DFT results

amorphous InGaZnO4, O atom (neighbours Zn at 1.87 Å (which has 4 O), In at 2.07 Å (6 O), In at 2.18 Å (5 O), In at 2.60 Å (6 O)), defect-free, quenched sample 2, 1 eV broadening, energy scale calibrated to ZnO's measured peak
functional: r²SCAN with a full core hole
remark: such values missed their lab check; a learned potential made the glass
rising-edge energy at 0.25 Mb in the O K-edge absorption spectrum: 531.76 eV
E<sub>centroid</sub> (O K-edge XAS, 528–548 eV): 538.51 eV
location of the 1st of 2 maxima in the O K-edge absorption cross-section: 533.3 eV
O K-edge photoabsorption peak location (no. 2 of 2): 538.5 eV